DFT results

[HSE06] C dangling bond on a hollow-site C adatom back-bonded to three Si, near the interface of SiO2 with the polar (0001) and (000-1) faces of 4H-SiC (model 3), 0.5 Å into the amorphous SiO2 from interface 1, the Si face, (0001), of 4H-SiC against SiO2, total charge 0, reaction: C• + H2 → C-H + H (remark: one path at one site in one model; the reactants have a lower arrangement; this method missed its lab check): Ea (forward) = 0.08 eV
[RPBE] regular silicon-oxygen bond near the interface of amorphous Al2O3 on amorphous SiO2, 0.4 Å into the amorphous Al2O3 from interface 1, total charge 0, reaction: among the atoms of Si-O + a free H atom, a step that breaks Al-O, Al-O and Al-O and forms Al-O and O-H (remark: one path at one site in one model; a more direct path may be much lower; not checked against measurements): Ea (forward) = 1.27 eV, back-reaction barrier, Eb,rev = 0.44 eV
[RPBE] undercoordinated Ge atom (three bonds to Si, one dangling bond) near the boundary between SiO2 and the (001) surface of relaxed Si0.75Ge0.25, 0.5 Å into the Si0.75Ge0.25 from interface 2, total charge 0, reaction: Ge• + H2O → Ge-OH + H (remark: one path at one site in one model; the released atom ends up bonded, not free; an end point may not be fully relaxed; not checked against measurements): Ea (forward) = 1.87 eV
[r2SCAN] near-interface O vacancy in interface model 3 of SiO2 on Si(001), 0.9 Å into the Si from interface 1, total charge +1, reaction: Si-H-Si → Si-Si + H on a nearby anion (remark: one path at one site in one model; not checked against measurements): Ea (forward) = 1.83 eV, back-reaction barrier, Eb,rev = 0.98 eV, reaction energy (negative = exothermic) = 0.85 eV
[r2SCAN+rVV10] intact Ga–O bond close to the Al2O3/Al0.25Ga0.75N(0001) interface, 0.1 Å into the amorphous Al2O3 from interface 1, the Ga face, (0001), of Al0.25Ga0.75N against Al2O3, total charge 0, reaction: Ga-O + H2 → Ga-H + H-O (remark: one path at one site in one model; not checked against measurements): Ea (forward) = 1.02 eV, back-reaction barrier, Eb,rev = 0.47 eV, reaction energy (negative = exothermic) = 0.55 eV
[HISS] O vacancy near the interface between amorphous HfO2 and monolayer MoS2, HfO2 on top, 2.1 Å into the amorphous HfO2 from interface 1, total charge +1, reaction: H in the O vacancy → the vacancy + H on a nearby anion (remark: one path at one site in one model; the path may cross electronic states; may include a change elsewhere in the stack; not checked against measurements): Ea (forward) = 2.74 eV
[RPBE] O vacancy near the HfO2/SiO2/Si0.75Ge0.25(001) interface (Si0.75Ge0.25 strained to Si), 0.3 Å into the Si0.75Ge0.25 from interface 1, the upper (001) face of Si0.75Ge0.25 against SiO2, total charge 0, reaction: Si-Si + H2S → Si-SH + H-Si (remark: one path at one site in one model; an end point may not be fully relaxed; more than one step, with one saddle converged; not checked against measurements): Ea (forward) = 1.64 eV
[HISS] V_N near the interface of coherently strained Al0.25Ga0.75N on GaN(0001), 4.2 Å into the GaN from interface 1, the Ga face, (0001), of GaN against Al0.25Ga0.75N, total charge +2, reaction: H in the N vacancy → the vacancy + H on a nearby anion (remark: one path at one site in one model; not checked against measurements): Ea (forward) = 2.67 eV
[RPBE] V_O near the amorphous-Al2O3/ZnO(11-20) interface, 5.5 Å into the ZnO from interface 1, total charge 0, reaction: the O vacancy + H2 → 2 H on its cations (remark: one path at one site in one model; not checked against measurements): Ea (forward) = 0.58 eV, back-reaction barrier, Eb,rev = 1.31 eV, reaction energy (negative = exothermic) = -0.73 eV
[r2SCAN+rVV10] an O vacancy near the interface of orthorhombic HfO2(100) on amorphous SiO2, 1.9 Å into the amorphous SiO2 from interface 1, total charge 0, reaction: Si-Si + H2O → Si-OH + H-Si (remark: one path at one site in one model; the bonds that change differ from those named; not checked against measurements): Ea (forward) = 2.20 eV, back-reaction barrier, Eb,rev = 1.69 eV, reaction energy (negative = exothermic) = 0.51 eV
[r2SCAN+rVV10] regular Si-O bond near the interface of amorphous SiO2 on β-Ga2O3(-201), 1.7 Å into the amorphous SiO2 from interface 1, total charge 0, reaction: Si-O + a free H atom → Si• + H-O (remark: one path at one site in one model; the bonds that change differ from those named; an end point may not be fully relaxed; a higher saddle may be missing; more than one step, with one saddle converged; the path dips below its start; the reactants have a lower arrangement; not checked against measurements): Ea (forward) = 0.68 eV
[HISS] near-interface As dangling bond back-bonded to three Ga atoms in HfO2/GaAs(110), 1.3 Å into the GaAs from interface 1, the upper (110) face of GaAs against HfO2, total charge +1, reaction: As-H + H on an anion → bare As + H2 (remark: one path at one site in one model; an end point may not be fully relaxed; more than one step, with one saddle converged; HSE06 and r2SCAN have different tops; not checked against measurements): Ea (forward) = 1.98 eV
[r2SCAN+rVV10] an S vacancy near the interface of amorphous HfO2 on monolayer WS2, 1.5 Å into the monolayer WS2 from interface 2, total charge +1, reaction: H in the S vacancy → the vacancy + H on a nearby anion (remark: one path at one site in one model; not checked against measurements): Ea (forward) = 1.86 eV
[HISS] oxygen vacancy near the Si4O5N2/Si(001) interface, 0.3 Å into the amorphous Si4O5N2 from interface 1, total charge 0, reaction: Si-Si + H2S → Si-SH + H-Si (remark: one path at one site in one model; not checked against measurements): Ea (forward) = 2.43 eV, back-reaction barrier, Eb,rev = 2.69 eV, reaction energy (negative = exothermic) = -0.26 eV
[LC-ωPBE] threefold-coordinated Ga with a dangling bond, bonded to two Sb and one O, near the interface of Al2O3 on the Ga-terminated GaSb(001) surface, 0.2 Å into the GaSb from interface 1, the upper cation-terminated (001) face of GaSb against Al2O3, total charge 0, reaction: Ga• + HF → Ga-F + H (remark: one path at one site in one model; the released atom ends up bonded, not free; an end point may not be fully relaxed; more than one step, with one saddle converged; the path dips below its start; the reactants have a lower arrangement; not checked against measurements): Ea (forward) = 0.52 eV
[HSE06] Ge DB backed by three Ge atoms near the Ge(001)/HfO2 interface, 0.7 Å into the Ge from interface 2, the lower (001) face of Ge against HfO2, total charge 0, reaction: Ge-H + H2O → Ge-OH + H2 (remark: one path at one site in one model; may include a change elsewhere in the stack; not checked against measurements): Ea (forward) = 1.52 eV, back-reaction barrier, Eb,rev = 1.66 eV, reaction energy (negative = exothermic) = -0.14 eV
[HSE06] O vacancy near the interfaces of HfO2 over SiO2 on Si(110), 4.8 Å into the amorphous HfO2 from interface 2, the first interface of SiO2 with HfO2, total charge +1, reaction: H in the O vacancy → the vacancy + H on a nearby anion (remark: one path at one site in one model; not checked against measurements): Ea (forward) = 2.81 eV
[r2SCAN] an O vacancy near the interface of amorphous ZrO2 on amorphous Al2O3, 0.9 Å into the amorphous Al2O3 from interface 1, total charge +2, reaction: H in the O vacancy + H on a nearby anion → the vacancy + H2 (remark: one path at one site in one model; not checked against measurements): Ea (forward) = 0.81 eV
[HSE06] a Si dangling bond (backed by three C) near the interface of Al2O3 on 4H-SiC(0001), 0.8 Å into the 4H-SiC from interface 1, the Si face, (0001), of 4H-SiC against Al2O3, total charge 0, reaction: Si• + HCl → Si-Cl + H (remark: one path at one site in one model; the start was held apart, and is no minimum; a doubtful saddle; no saddle lies above both ends; not checked against measurements): Ea (forward) = 0.00 eV
[RPBE] Ge dangling bond with two Ge and one Si back-bond near the SiO2/Si0.25Ge0.75(001) interface, the Si0.25Ge0.75 relaxed, 0.5 Å into the Si0.25Ge0.75 from interface 2, total charge 0, reaction: Ge• + HF → Ge-F + H (remark: one path at one site in one model; the released atom ends up bonded, not free; not checked against measurements): Ea (forward) = 1.12 eV, back-reaction barrier, Eb,rev = 1.20 eV, reaction energy (negative = exothermic) = -0.07 eV
[HSE06] a Si dangling bond (backed by three Si) near the interface of HfO2 on Si(001), 0.7 Å into the Si from interface 2, the lower (001) face of Si against HfO2, total charge 0, reaction: Si-F + H2O → Si-OH + HF (remark: one path at one site in one model; an end point may not be fully relaxed; more than one step, with one saddle converged; the path dips below its start; not checked against measurements): Ea (forward) = 0.73 eV
[r2SCAN] a regular O atom near the interface of Al2O3 on cation-terminated In0.5Ga0.5As(001), 0.8 Å into the amorphous Al2O3 from interface 2, the lower cation-terminated (001) face of In0.5Ga0.5As against Al2O3, total charge +1, reaction: H in a bond of the channel → H on the interface's O (remark: one path at one site in one model; the bonds that change differ from those named; not checked against measurements): Ea (forward) = 0.91 eV